rock salt GaAs by DFT (PBEsol) (remark: doubtful) → density 6.431 g/cm³ [measured: GaAs (zincblende, F-43m): density 5.317 g/cm³]
CuScS2 (space group I-42d, #122) by DFT (PBE) → density 3.374 g/cm³, mean distance to the nearest neighbour 2.370 Å, lattice constant a 5.460 Å, lattice constant c 11.40 Å, mean distance from the Sc site to its 4 nearest neighbours 2.462 Å
NiSb (space group Fm-3m) by r2SCAN meta-GGA → density 8.420 g/cm³, mean distance to the nearest neighbour 2.611 Å, lattice constant a 5.221 Å, shortest distance from Ni to another atom 2.611 Å [measured: NiSb (hexagonal, P63/mmc): density 8.23 g/cm³]
SrCa2Zr2Nb2O12 (space group R-3m, #166) by DFT (PBEsol) → density 4.649 g/cm³, mean distance to the nearest neighbour 2.106 Å, lattice constant a 5.730 Å, lattice constant c 27.44 Å, mean distance from the Ca site to its 12 nearest neighbours 2.851 Å
KLaInTaO6 (space group P4mm) by DFT (PBE) → density 6.699 g/cm³, mean distance to the nearest neighbour 2.165 Å, lattice constant a 4.064 Å, lattice constant c 8.550 Å, mean distance from the In site to its 6 nearest neighbours 2.182 Å
simple cubic Bi (space group Pm-3m) by r2SCAN meta-GGA → density 10.07 g/cm³, mean distance to the nearest neighbour 3.255 Å, lattice constant a 3.255 Å, mean distance from the Bi site to its 6 nearest neighbours 3.255 Å [measured: Bi (R-3m): density 9.747 g/cm³ (at STP)]
ZnCdC2O6 (space group R-3, #148) by DFT (PBE) → density 4.547 g/cm³, mean distance to the nearest neighbour 1.488 Å, lattice constant a 4.858 Å, lattice constant c 15.96 Å, mean distance from the Zn site to its 6 nearest neighbours 2.138 Å
Bi2SbS3 (space group P-3m1, #164) by r2SCAN meta-GGA → density 7.245 g/cm³, mean distance to the nearest neighbour 2.921 Å, lattice constant a 4.435 Å, lattice constant c 8.555 Å, mean distance from the S site to its 6 nearest neighbours 2.931 Å
α-Zr (space group P63/mmc, #194) by DFT (PBEsol) → density 6.737 g/cm³, mean distance to the nearest neighbour 3.153 Å, lattice constant a 3.184 Å, lattice constant c 5.123 Å, mean distance from the Zr site to its 12 nearest neighbours 3.168 Å [measured: density 6.49 g/cm³ (hcp, 298 K), a = 3.231 Å (α, hP2)]
HfSiO4 (space group P-4m2, #115) by DFT (PBE) → density 7.144 g/cm³, mean distance to the nearest neighbour 1.880 Å, lattice constant a 3.330 Å, mean distance from the Si site to its 4 nearest neighbours 1.814 Å [measured: HfSiO4 (tetragonal, I41/amd): density 7 g/cm³ (298 K)]
ordered As2S1.5Te1.5 (space group C2/m, #12) by PBE+D3(BJ) → density 5.378 g/cm³, mean distance to the nearest neighbour 2.585 Å, lattice constant a 19.39 Å, lattice constant b 3.834 Å, lattice constant c 6.491 Å, β of the conventional cell 94.68 °
Mo2NbN3 (space group P-3m1, #164) by DFT (PBEsol) → density 8.987 g/cm³, mean distance to the nearest neighbour 2.146 Å, lattice constant a 3.087 Å, lattice constant c 7.319 Å, mean distance from the Mo site to its 6 nearest neighbours 2.161 Å
Nb3Al5 (space group Pmmm) by r2SCAN meta-GGA → density 5.301 g/cm³, mean distance to the nearest neighbour 2.756 Å, lattice constant a 3.864 Å, lattice constant b 4.031 Å, lattice constant c 8.318 Å, mean distance from the Nb site to its 12 nearest neighbours 2.856 Å
Pt3S2Se4 (space group C2/m), C2/m order with 44% unlike pairs by PBE+D3(BJ) → density 9.335 g/cm³, mean distance to the nearest neighbour 2.454 Å, lattice constant a 11.54 Å, lattice constant b 3.708 Å, lattice constant c 8.036 Å, β of the conventional cell 93.41 °
LaYAl2O6 (space group Imm2, #44) by DFT (PBEsol) → density 5.990 g/cm³, mean distance to the nearest neighbour 1.979 Å, lattice constant a 5.284 Å, lattice constant b 7.464 Å, lattice constant c 5.310 Å, mean distance from the Y site to its 5 nearest neighbours 2.333 Å
Sr2TiRuO6 (space group I4/m) by DFT (PBE) → density 5.673 g/cm³, mean distance to the nearest neighbour 2.111 Å, lattice constant a 5.573 Å, lattice constant c 7.919 Å, mean distance from the Ti site to its 6 nearest neighbours 1.968 Å
ordered W0.25Mo0.75Se2 (space group P-6m2, #187) by rVV10 → density 7.153 g/cm³, mean distance to the nearest neighbour 2.570 Å, lattice constant a 3.355 Å, lattice constant c 26.28 Å, mean distance from the Se site to its 3 nearest neighbours 2.570 Å
MnCuV2O7 (space group C2, #5) by DFT (PBE) → density 3.914 g/cm³, mean distance to the nearest neighbour 1.764 Å, lattice constant a 7.297 Å, lattice constant b 8.180 Å, lattice constant c 5.023 Å, β of the conventional cell 109.9 °
Sb2AlP2As (space group P3m1, #156) by DFT (PBE) → density 3.606 g/cm³, mean distance to the nearest neighbour 2.541 Å, lattice constant a 3.875 Å, lattice constant c 14.43 Å, mean distance from the Sb site to its 4 nearest neighbours 2.968 Å
B2CO (space group P3m1) by rev-vdW-DF2 → density 2.762 g/cm³, mean distance to the nearest neighbour 1.571 Å, lattice constant a 2.616 Å, lattice constant c 5.032 Å, mean distance from the O site to its 3 nearest neighbours 1.619 Å
In2Te5 (space group I4/m, #87) by DFT (PBEsol) → density 6.232 g/cm³, mean distance to the nearest neighbour 2.855 Å, lattice constant a 7.966 Å, lattice constant c 7.287 Å, mean distance from the In site to its 4 nearest neighbours 2.828 Å
Sr2HfZrO6 (space group Fm-3m, #225) by DFT (PBEsol) → density 6.446 g/cm³, mean distance to the nearest neighbour 2.222 Å, lattice constant a 8.230 Å, mean distance from the Zr site to its 6 nearest neighbours 2.067 Å
ScZnAlO4 (space group R3m, #160) by DFT (PBEsol) → density 4.233 g/cm³, mean distance to the nearest neighbour 1.968 Å, lattice constant a 3.245 Å, lattice constant c 25.98 Å, mean distance from the Al site to its 6 nearest neighbours 2.069 Å
TiN (space group P63/mmc, #194) by DFT (PBE) → density 5.176 g/cm³, mean distance to the nearest neighbour 2.151 Å, lattice constant a 2.974 Å, lattice constant c 5.182 Å, mean distance from the Ti site to its 6 nearest neighbours 2.151 Å [measured: TiN (Fm-3m): density 5.43 g/cm³ (theoretical (fully dense) value)]